Computed values

Crystal, Space group, Theory, Result
orthorhombic Ca2PtCu, Amm2, DFT-r2SCAN, σ_abs/V for a small spherical nanoparticle in water at λ = 400–700 nm 23 μm²/μm³; σ_abs/V for a small spherical nanoparticle in water at λ = 700–1350 nm 8.3 μm²/μm³
rhombohedral MgHfF6, R-3, DFT-HSE06, theoretical Eg 9.9 eV
tetragonal Ba2AgAu4In3, P-4m2, DFT-r2SCAN, average QTAIM atomic volume of Ba 27.5 Å³; average QTAIM atomic volume of Ag 22.7 Å³; average QTAIM atomic volume of Au 28.9 Å³; average QTAIM atomic volume of In 22.4 Å³
monoclinic Ni5Te, C2/m, DFT-r2SCAN, n(Ni 3d) per atom summed over filled states 8.9; occupied Ni 3d band centre relative to EF -1.87 eV; n(Te 5s) per atom summed over filled states 1.7; occupied Te 5s band centre relative to EF -13.73 eV; n(Te 5p) per atom summed over filled states 4.1; occupied Te 5p band centre relative to EF -6.42 eV
trigonal CaBiTeO6, P-31c, DFT-r2SCAN, formation energy from the elements -1.6 eV per atom
monoclinic Cs2CdH2Br6, C2/m, r²SCAN+rVV10, ΔE(VB1–VB2) 0.27 eV
rhombohedral Tb2SnI2, R-3m, r²SCAN+rVV10 shifted to the HSE06 gap, refractive index in the long-wavelength limit 3.80; high-frequency dielectric constant 14.4; refractive index n (λ = 589 nm) 2.17; long-wavelength birefringence 1.258; birefringence at a wavelength of 589 nm 1.826; optical absorption edge at 1 μm⁻¹ (direct transitions only) 0.75 eV
tetragonal Sc5Co4Si10, P4/mbm, DFT-r2SCAN, density of electronic states at εF 0.44 per eV per atom
RuRh9Pt2, P4/mmm, DFT-r2SCAN, σ_abs/V for a small spherical nanoparticle in water at λ = 400–700 nm 6.6 μm²/μm³; σ_abs/V for a small spherical nanoparticle in water at λ = 700–1350 nm 1.4 μm²/μm³
tetragonal Dy2Ti3Si4, P4_12_12, DFT-r2SCAN, formation energy from the elements -0.9 eV per atom
tetragonal Sc4HfAl3, P4/mmm, DFT-r2SCAN, formation energy from the elements -0.3 eV per atom
triclinic BiB4O6(OH)3, P-1, r²SCAN+rVV10 shifted to the HSE06 gap, optical absorption edge at 1 μm⁻¹ (direct transitions only) 6.12 eV; theoretical offset of the absorption onset above the band gap 0.34 eV; optical absorption edge at 10 μm⁻¹ (direct transitions only) 6.26 eV; direct-transition absorption coefficient α(589 nm) 0.00 per μm; η_max of an ideal 0.5 μm thick solar cell (direct transitions only) 0.0 %
tetragonal SrPt2Cd4, P4_2/mnm, DFT-r2SCAN, perceptual lightness L* 81; redness (a*) 6; b* coordinate in CIELAB colour space 5; CIELAB chroma C* 8
triclinic YMo16O44, P1, r²SCAN+U, average volume per atom 16 Å^3/atom
Cs2Sc2HfS6, C2/m, r²SCAN+rVV10, electron effective mass along [010] 0.49 m_0; effective electron mass at 4° to the a* axis 0.76 m_0; electron effective mass at 4° from the c axis 1.4 m_0
In2NpBr6, P21/c, r²SCAN+rVV10, electron DOS mass mde 9.2 m_0; effective density of states in the conduction band at room temperature 7e+20 per cm³; energy of the next same-spin conduction band above the lowest conduction band 0.00 eV; ΔE from CBM to opposite-spin CBM 0.59 eV; hole effective mass mp* 1.6 m_0; valence band DOS mass 1.9 m_0